formula  symmetry  functional  remark  formation energy [eV per atom]
monoclinic Zn2HgMgTe3Se  No. 8  DFT-PBEsol  -  -0.48
triclinic Cd2Mg2AsSe2I  No. 1  DFT-HSE06  -  -0.85
rhombohedral VTa2C2  No. 166  DFT-HSE06  doubtful: it includes the strain energy of another functional's geometry  -0.68
Ca2ZnNSb  P21/m  DFT-HSE06  -  -0.81
tetragonal AuCuCs2Br6  No. 139  DFT-HSE06  -  -1.08
Pb2Sn2SeSTe2  Pmm2  DFT-r2SCAN  -  -0.43
tetragonal AlSr2BaO  No. 123  DFT (LDA)  -  -1.41
orthorhombic ZnHgMgS3  No. 44  DFT-r2SCAN  -  -0.93
orthorhombic HgCd2S3  No. 36  DFT-HSE06  -  -0.57
tetragonal SnGe4  No. 88  DFT-HSE06  doubtful: it includes the strain energy of another functional's geometry  0.03
tetragonal SnScY  No. 129  SevenNet-0 (machine-learned potential)  -  -0.72
tetragonal Ir5MoV4  No. 123  PET-OMat-S (machine-learned potential)  -  -0.46